First-principles data

[DFT (PBEsol)] Li2SnF6 (#136), neutral H interstitial defect, 36-site supercell, all Δμ = 0 relative to the elemental phases: formation enthalpy = 1.44 eV
[hybrid DFT (HSE06)] RuRhPt2Al4 (#99), neutral vacancy on the Pt sublattice (next to 8 Al, 5 Pt and 1 Ru), 32-site supercell, all Δμ = 0 relative to the elemental phases (remark: doubtful: it includes the strain energy of another functional's geometry): formation enthalpy = 2.14 eV
[MACE-MPA-0 (machine-learned potential)] Pt2Ni2GeSi (#99), neutral Ni-on-Pt antisite (next to 1 Ge, 4 Ni, 4 Pt and 4 Si), 24-site supercell, all Δμ = 0 relative to the elemental phases: formation enthalpy = 0.48 eV
[DFT (r2SCAN)] NiAg2Cu5 (Pmmm), neutral Ni vacancy, 32-atom cell, from the pure elements: formation enthalpy = 1.08 eV
[DFT (PBEsol)] BaCaZnIn (#216), neutral Ba-on-Ca antisite, 32-site supercell, all Δμ = 0 relative to the elemental phases: formation enthalpy = 0.15 eV
[PET-MAD-S 1.6 (machine-learned potential)] Sc3In2Al (#123), neutral vacancy on the Al sublattice, 24-site supercell, all Δμ = 0 relative to the elemental phases: formation enthalpy = 2.00 eV
[hybrid DFT (HSE06)] TiTaSn4 (#140), neutral Sn self-interstitial, 24-site supercell, all Δμ = 0 relative to the elemental phases (remark: doubtful: it includes the strain energy of another functional's geometry): formation enthalpy = 2.03 eV
[DFT (LDA)] Sc4C2SbP (P-6m2), neutral Sb interstitial, 32-atom cell, from the pure elements (remark: doubtful: it includes the strain energy of another functional's geometry): formation enthalpy = 0.55 eV
[DFT (LDA)] FrRb2Br3 (P-3m1), neutral Br vacancy (next to 3 Fr and 3 Rb), 24-atom cell, from the pure elements: formation enthalpy = 4.24 eV
[DFT (PBEsol)] Zr2TiAu (#123), neutral Zr-on-Ti antisite, 32-site supercell, all Δμ = 0 relative to the elemental phases: formation enthalpy = 0.01 eV
[DFT (PBEsol)] MgInAl (#107), neutral vacancy on the Al sublattice, 27-site supercell, all Δμ = 0 relative to the elemental phases: formation enthalpy = 0.18 eV
[SevenNet-0 (machine-learned potential)] LiBaP (#194), neutral vacancy on the P sublattice, 24-site supercell, all Δμ = 0 relative to the elemental phases: formation enthalpy = 2.63 eV
[HSE06+D3(BJ)] InGaSSe (R3m), neutral In vacancy (next to 1 Ga and 3 S), 32-atom cell, from the pure elements (remark: doubtful: it includes the strain energy of another functional's geometry): formation enthalpy = 4.12 eV
[DFT (PBEsol)] YCo2Si2 (#139), neutral vacancy on the Co sublattice, 25-site supercell, all Δμ = 0 relative to the elemental phases: formation enthalpy = 1.83 eV
[r2SCAN+D3(BJ)-ATM] YCuSi (#194), neutral vacancy on the Y sublattice, 24-site supercell, all Δμ = 0 relative to the elemental phases: formation enthalpy = 4.87 eV
[DFT (PBEsol)] La2AlSi (#26), neutral vacancy on the La sublattice (15-fold site), 32-site supercell, all Δμ = 0 relative to the elemental phases: formation enthalpy = 3.03 eV
[DFT (r2SCAN)] Sc2Pd3Al (#164), neutral vacancy on the Pd sublattice (next to 1 Al, 6 Pd and 7 Sc), 48-site supercell, all Δμ = 0 relative to the elemental phases: formation enthalpy = 1.99 eV
[DFT (PBEsol)] Y6ScAlN8 (#166), neutral vacancy on the Y sublattice (site 3 of 3), 48-site supercell, all Δμ = 0 relative to the elemental phases (remark: doubtful): formation enthalpy = 8.56 eV
[DFT (r2SCAN)] Fe14CoSi (#65), neutral vacancy on the Fe sublattice (site 1 of 6), 32-site supercell, all Δμ = 0 relative to the elemental phases: formation enthalpy = 2.25 eV
[OFR2] Sc6PtBi2 (P31m), neutral Sc interstitial, 27-atom cell, from the pure elements (remark: doubtful: it includes the strain energy of another functional's geometry): formation enthalpy = 2.38 eV
[DFT (r2SCAN)] In2GaAlN4 (Amm2), neutral In vacancy, 32-atom cell, from the pure elements: formation enthalpy = 5.86 eV
[MACE-MPA-0 (machine-learned potential)] TaZrS4 (#10), neutral vacancy on the S sublattice (next to 1 Ta and 2 Zr), 24-site supercell, all Δμ = 0 relative to the elemental phases (remark: doubtful: it includes the strain energy of another functional's geometry): formation enthalpy = 2.78 eV
[DFT (LDA)] KMnF4 (P21/c), neutral O interstitial, 24-atom cell, from the pure elements (remark: doubtful: it includes the strain energy of another functional's geometry): formation enthalpy = 1.74 eV
[DFT (LDA)] WMo3S3Se5 (#8), neutral vacancy on the Mo sublattice (next to 4 S and 2 Se), 24-site supercell, all Δμ = 0 relative to the elemental phases (remark: doubtful: it includes the strain energy of another functional's geometry): formation enthalpy = 5.88 eV
[PET-OMat-S (machine-learned potential)] Zn7Al (#187), neutral vacancy on the Al sublattice, supercell of 48 atoms, under zinc-rich conditions (remark: doubtful: it relaxed to a cell whose proportions differ from the given one's by over 8%): formation enthalpy = 0.30 eV
[DFT (PBEsol)] Rb2VBr6 (#225), neutral He interstitial defect, 36-site supercell, all Δμ = 0 relative to the elemental phases: formation enthalpy = 0.33 eV
[SevenNet-l3i5 (machine-learned potential)] Sc6PtTe2 (P31m), neutral N interstitial, 27-atom cell, from the pure elements: formation enthalpy = -2.53 eV
[optB86b-vdW] Ti4PdS8 (#216), neutral vacancy on the Pd sublattice, 52-site supercell, all Δμ = 0 relative to the elemental phases (remark: doubtful: it includes the strain energy of another functional's geometry): formation enthalpy = 0.07 eV
[hybrid DFT (HSE06)] Sr2FeO3F (#107), neutral vacancy on the Sr sublattice (next to 4 F and 5 O), 28-site supercell, all Δμ = 0 relative to the elemental phases (remark: doubtful): formation enthalpy = 7.71 eV
[vdW-DF2] YZr2Pt9 (#123), neutral vacancy on the Pt sublattice (site 1 of 4), 24-site supercell, all Δμ = 0 relative to the elemental phases (remark: doubtful: it includes the strain energy of another functional's geometry): formation enthalpy = 1.11 eV
[hybrid DFT (HSE06)] Nb6CP2 (#12), neutral vacancy on the Nb sublattice (14-fold site), 27-site supercell, all Δμ = 0 relative to the elemental phases (remark: doubtful: it includes the strain energy of another functional's geometry): formation enthalpy = 3.81 eV
[DFT (PBEsol)] YSc4In3N8 (#10), neutral vacancy on the Sc sublattice (site 2 of 2), 32-site supercell, all Δμ = 0 relative to the elemental phases (remark: doubtful): formation enthalpy = 9.19 eV